With LDA on r2SCAN+rVV10 geometries, we obtain for a short-circuited NbN(111)/HfO2(001)/NbN(111) capacitor with a polar Pca2_1 film and N-terminated electrodes (8-cation-layer film, NaCl-type NbN coherently strained to it, single domain, atomically abrupt interfaces, cubic fluorite as the polarization reference) (remark: the same calculation in HSE06 missed its lab check; an electrode reconstructed) an E_C − E_F at the interface that the polarisation points away from of 2.68 eV, an electron SBH at the interface on the head side of the polarization vector of 3.58 eV, a hole injection barrier at the electrode from which the polarization points away of 1.72 eV and an E_F − E_V at the interface that the polarisation points towards of 0.83 eV.
Calculations on a shorted capacitor of wurtzite Al0.67Sc0.33N (0001) between Al(111) electrodes (8 cation planes thick, ordered alloy with zigzag chains of the rarer cation, fcc Al strained to fit the film, abrupt single-domain model, with 1/3 H added for each outermost cation at its top interface, polarized toward the top interface) with LDA on r2SCAN+rVV10 geometries (remark: the same calculation in HSE06 missed its lab check; an electrode reconstructed) yield an E_C − E_F at the interface that the polarisation points away from of 0.56 eV, an electron SBH at the interface on the head side of the polarization vector of 0.59 eV, a hole injection barrier at the electrode from which the polarization points away of 2.18 eV and an E_F − E_V at the interface that the polarisation points towards of 2.16 eV.
Calculations on a metal-ferroelectric-metal stack of (111)-oriented Pca2_1 Hf0.5Zr0.5O2 and Si-terminated CoSi2(111) at zero bias (6 cation layers thick, ordered alloy, fluorite-type CoSi2 strained to match the film, abrupt interfaces, single domain, polarization referenced to cubic fluorite) with RPBE on r2SCAN+rVV10 geometries (remark: the same calculation in HSE06 missed its lab check) yield an E_C − E_F at the interface that the polarisation points away from of 1.31 eV, an electron SBH at the interface on the head side of the polarization vector of 1.34 eV, a hole injection barrier at the electrode from which the polarization points away of 2.86 eV and an E_F − E_V at the interface that the polarisation points towards of 2.83 eV.
With RPBE on r2SCAN+rVV10 geometries, we obtain for a (001)-oriented SrRuO3/P4mm-BaTiO3/SrRuO3 heterostructure with RuO2-terminated electrodes under short-circuit boundary conditions (BaO-terminated film of 13 cation planes, cubic perovskite SrRuO3 electrodes coherently strained to the film, sharp interfaces, monodomain) (remark: the same calculation in HSE06 missed its lab check; sensitive to spin; a band edge may be pinned at the Fermi level) an E_C − E_F at the interface that the polarisation points away from of 0.77 eV, an electron SBH at the interface on the head side of the polarization vector of 0.25 eV, a hole injection barrier at the electrode from which the polarization points away of 1.11 eV and an E_F − E_V at the interface that the polarisation points towards of 1.63 eV.
Calculations on a CoSi2(001)/t-HfO2(100)/CoSi2(001) capacitor (P42/nmc film, Si-terminated electrodes) under short-circuit boundary conditions (8 cation planes thick, clamped to the polar phase's lattice, pseudocubic indices, fourfold axis in the plane along the polar phase's long axis, fluorite-type CoSi2 strained to fit the film, abrupt single-domain model) with r2SCAN+rVV10 (remark: the same calculation in HSE06 missed its lab check; the electrode is strained by up to 5.6%; the film's middle turned polar) yield a Φ_Bn averaged over both interfaces of 2.03 eV and an E_F − E_VBM (mean of both interfaces) of 2.94 eV.
With PBEsol on r2SCAN+rVV10 geometries, we obtain for a shorted MIM capacitor with a wurtzite Al0.67Sc0.33N(0001) dielectric and Pt(111) electrodes (8 cation planes thick, ordered alloy with zigzag chains of the rarer cation, fcc Pt strained to fit the film, abrupt single-domain model, with Mg in place of all the outermost cations at its top interface, polarized away from the top interface) (remark: the same calculation in HSE06 missed its lab check) an E_C − E_F at the interface that the polarisation points away from of 1.78 eV, an electron SBH at the interface on the head side of the polarization vector of 1.78 eV, a hole injection barrier at the electrode from which the polarization points away of 1.00 eV and an E_F − E_V at the interface that the polarisation points towards of 1.00 eV.
Calculations on a polar tetragonal (P4mm) PbTiO3(001) slab between the (001) faces of two short-circuited platinum electrodes (17 cation planes thick, ending in TiO2, fcc Pt strained to fit the film, abrupt single-domain model, with Zr in place of all the outermost cations at its top interface, polarized toward the top interface) with PBEsol on r2SCAN+rVV10 geometries (remark: the same calculation in HSE06 missed its lab check; a band edge is near the Fermi level in r2SCAN+rVV10, so carriers may spill into the film) yield an E_C − E_F at the interface that the polarisation points away from of 0.85 eV, an electron SBH at the interface on the head side of the polarization vector of 1.55 eV, a hole injection barrier at the electrode from which the polarization points away of 0.87 eV and an E_F − E_V at the interface that the polarisation points towards of 0.18 eV.
With LDA on r2SCAN+rVV10 geometries, we obtain for a wurtzite-phase AlN (0001) layer between two grounded O-terminated RuO2 (101) contacts (t_FE = 8 cation layers, rutile RuO2 strained to the FE lattice, monodomain) (remark: the same calculation in HSE06 missed its lab check; an electrode reconstructed; an interface reacted) an E_C − E_F at the interface that the polarisation points away from of 3.62 eV, an electron SBH at the interface on the head side of the polarization vector of 2.39 eV, a hole injection barrier at the electrode from which the polarization points away of 0.67 eV and an E_F − E_V at the interface that the polarisation points towards of 1.89 eV.